Simulation summary

1. CdIn₄Sb₄Se [R3m], interstitial arsenic (Asᵢ): the study of a defect (r²SCAN+rVV10, against HSE06's band edges) defect's formation energy in mid-gap, under the growth that favours it 2.11 eV, interstitial's formation energy in mid-gap, from its element 1.79 eV
2. trigermanium tetranitride [P31c], copper replacing germanium (CuGe): the study of a defect (r²SCAN, against HSE06's band edges) defect's formation energy in mid-gap, under the growth that favours it 4.31 eV
3. HgIn4As4Se [R3m], interstitial H: the study of a defect (r²SCAN+rVV10, against HSE06's band edges) defect's formation energy in mid-gap, under the growth that favours it 1.06 eV
4. BaSn₂S₃ [P2₁/m], interstitial cobalt (Coᵢ): the study of a defect (r²SCAN+rVV10, against HSE06's band edges) defect's formation energy in mid-gap, under the growth that favours it 1.43 eV, interstitial's formation energy in mid-gap, from its element 1.34 eV
5. molybdenum dinitride [P-6m2], nitrogen-site vacancy (VN): the study of a defect (r²SCAN, against HSE06's band edges) defect's formation energy in mid-gap, under the growth that favours it 2.50 eV
6. ilmenite-type ZnTiO3 [R-3], interstitial N: the study of a defect (r²SCAN, against HSE06's band edges) defect's formation energy in mid-gap, under the growth that favours it 5.60 eV, interstitial's formation energy in mid-gap, from its element 4.57 eV
7. CdAlAsSe [R3m], phosphorus replacing selenium (PSe): the study of a defect (r²SCAN+rVV10, against HSE06's band edges, with one trapped carrier's self-interaction removed) defect's formation energy in mid-gap, under the growth that favours it 0.60 eV
8. As4S5 [P21/m], interstitial F: the study of a defect (r²SCAN+rVV10, against HSE06's band edges) defect's formation energy in mid-gap, under the growth that favours it 0.98 eV, interstitial's formation energy in mid-gap, from its element -2.04 eV